Computed values

1. initially bare amorphous HfO2, then modified (added HCl: 0.8 per nm²), recoil ejection of HfCl from the surface, kick along the outward normal to the group HfCl as a whole, which has 5 Hf-O bonds to the surface and whose Hf lies 2.21 Å below the highest atom, 1.19 nm² cell at 0 K, one trajectory after a recoil of 25.37 eV, the departing fragment being the kicked atoms with any ligands that hung on them, less any that have broken away: r²SCAN molecular dynamics (remark: may be off, as the trajectory didn't conserve energy well; a learned potential made the glass) rise of the departing fragment at a time of 244.3 fs 6.50 Å, rise of the departing fragment at a time of 283.3 fs 7.02 Å, rise of the departing fragment at a time of 322.3 fs 7.51 Å, rise of the departing fragment at a time of 378.46 fs 8.01 Å